First-principles data

Calculations on K2SiBr6 (I4/m) with HSE06 yield a ΔE_f of -1.30 eV per atom.